Calculated properties

compound, space group, system, theory, remark, result
N2O3Zr3, Cmcm, +1.2% isotropic strain within the (001) plane, SevenNet-0 (machine-learned potential), -, "strain energy 3.812 meV per atom; average in-plane normal stress (+ tensile, − compressive) 3.405 GPa"
CGe5Si6, P3m1, "under biaxial strain of +1.6% in the (0001) plane, other dimensions fixed", PBE, doubtful, strain energy 5.933 meV per atom
Ge4SiSn, Imm2, +1% isotropic strain within the (001) plane, GFN1-xTB (tight binding), -, "strain energy 1.468 meV per atom; average in-plane normal stress (+ tensile, − compressive) 0.921 GPa"
Co8Nb2TaTi, R3m, +1.5% isotropic strain within the (0001) plane, MACE-MPA-0 (machine-learned potential), -, "strain energy 5.490 meV per atom; average in-plane normal stress (+ tensile, − compressive) 4.542 GPa"
rhombohedral BaTiO3, R3m, -4.5% uniaxial strain along [0001], PW91, -, "strain energy 20.13 meV per atom; σ (uniaxial, tension positive) -10.97 GPa"
HfO9Sr3Ti2, P4/mmm, "[100], [001] shear strain component = +2.25%", PBE, doubtful: the cell may not be fully relaxed, strain energy 1.967 meV per atom
hafnium dioxide (HfO2), Pca2_1, +3% isotropic strain within the (001) plane, LDA, -, "strain energy 28.18 meV per atom; average in-plane normal stress (+ tensile, − compressive) 13.40 GPa"
SnSiSSe3, -, "sheet, -1.2% biaxial strain in its plane", PBEsol, -, strain energy 3.850 meV per atom; mean in-plane 2D stress (positive = tensile) -1.328 N/m
CaF2Na2O, P4/mmm, +0.5% isotropic strain within the (001) plane, PBEsol, -, "strain energy 0.092 meV per atom; average in-plane normal stress (+ tensile, − compressive) 0.509 GPa"
ordered Zr0.25Ti1.75N, Amm2, -2% [001] uniaxial strain, PET-MAD-S 1.6 (machine-learned potential), -, "strain energy 5.904 meV per atom; σ (uniaxial, tension positive) -7.616 GPa"
CoMnP, Pnma, -2.25% isotropic strain within the (001) plane, MACE-MPA-0 (machine-learned potential), -, "strain energy 10.19 meV per atom; average in-plane normal stress (+ tensile, − compressive) -6.592 GPa"
ordered Si0.5Sn0.5, Cm, +0.75% [010] uniaxial strain, GFN1-xTB (tight binding), -, "strain energy 0.307 meV per atom; σ (uniaxial, tension positive) 0.525 GPa"
Cu2CN2, I4/mmm, -1.5% biaxial strain in the (100) plane, MACE-MPA-0 (machine-learned potential), -, "strain energy -17.00 meV per atom; average in-plane normal stress (+ tensile, − compressive) 0.041 GPa"
ordered TiSe1.5S0.5, -, "atomically thin sheet, under an in-plane biaxial strain of +3%", PET-MAD-S 1.6+D3(BJ) (machine-learned potential), -, strain energy 17.72 meV per atom; mean in-plane 2D stress (positive = tensile) 2.594 N/m
zinc-blende gallium(III) antimonide, -, +4.5% isotropic strain within the (001) plane, r2SCAN, -, "strain energy 29.15 meV per atom; average in-plane normal stress (+ tensile, − compressive) 3.414 GPa"
FMg2ScSe3, P-6m2, +3% isotropic strain within the (0001) plane, PBEsol, -, "strain energy 16.76 meV per atom; average in-plane normal stress (+ tensile, − compressive) 4.804 GPa"